First-principles data

CaMgHfGe2 (Cmmm)
functional: PET-OMat-S (machine-learned potential)
volume per atom: 20.9 Å³/atom

NbS2 (P42/mnm)
functional: GGA-PBEsol
volume per atom: 19.7 Å³/atom

CdSnSb2 (P3m1)
functional: GGA-PBEsol
lattice parameter a: 4.606 Å
cell parameter along the c axis: 7.489 Å
ρ: 5.727 g cm⁻³
mean nearest-neighbour distance: 2.786 Å
minimum interatomic distance: 2.728 Å

L12 Fe3Ni(111) slab (Pm-3m), slab thickness = 6.1 Å
functional: EAM (force field)
γ_surf: 1.40 J/m^2

Sr2NF (R-3m)
functional: SevenNet-l3i5+D3(BJ) (machine-learned potential)
B0: 53 GPa

HfNbN2 (Pmma), neutral missing Nb atom (v_Nb), 32-atom supercell, elemental reference states
functional: GGA-PBE
defect formation enthalpy ΔHf: 1.50 eV

ordered ZnSe0.8Te0.2(100) slab (I-4m2), slab thickness = 6.2 Å
functional: DFT-LDA
electron affinity (EA): 3.80 eV

ordered PbSe0.5Te0.5(11-20) slab (R-3m), slab thickness = 8.9 Å
functional: GGA-PBEsol
ionisation energy: 4.76 eV

orthorhombic NiGe(001) slab, slab thickness = 5.8 Å
functional: PET-OMat-S (machine-learned potential)
γ_surf: 1.18 J/m^2

sapphire (Al2O3)
functional: HSE06@PBE
theoretical bandgap: 7.68 eV
experimental value: band gap = 9.0 eV (α (corundum), approximate value)

AgCu7PbN3 (Cm), mid pair
functional: GGA-PBEsol
remark: doubtful: the cells may differ in a second way, such as a distortion that only some of them made, so their differences needn't come from the stated change
shortest Pb–Pb distance: 3.385 Å

La3Pb7 (Cmmm)
functional: r²SCAN
volume per atom: 30.9 Å³/atom